DFT results

| Compound | Symmetry | Functional | Remark | Volume [Å³ per atom] |
|---|---|---|---|---|
| Cr$_{3}$MnRuV$_{3}$ | Pmmm, orthorhombic | r²SCAN | doubtful: a missing or small moment may come from starting with too little spin, or none | 12.1 |
| AsHRb$_{2}$Sn | P2$_{1}$/m, monoclinic | r²SCAN | - | 31.8 |